## 4H-SiC (P63mc), Mg on Si's site next to N on C's site, 4H polytype, charge +1, spin 1, on the hexagonal site of C and the quasi-cubic site of Si, about Cs symmetry, nucleus: Si with 4 C at 1.85 to 1.88 Å, 1.85 Å from the atom with the most spin, mean of 2 alike, the lower in isotropic coupling's size of 2 such
DD-PBE0 on HSE06 geometries results
net unpaired spin inside the atomic Voronoi polyhedron: 0.005 electrons

## m-HfO2, substitutional titanium impurity at the hafnium site adjacent to a substitutional yttrium impurity at the hafnium site, charge 0, spin 1/2, about C1 symmetry, nucleus: Hf with 7 O at 2.01 to 2.28 Å, 2.16 Å from the atom with the most spin
hybrid DFT (HSE06) results
remark: a lower, rearranged state exists
net unpaired spin inside the atomic Voronoi polyhedron: -0.005 electrons
Nd↑ − Nd↓ in the atom's PAW sphere: -0.005 electrons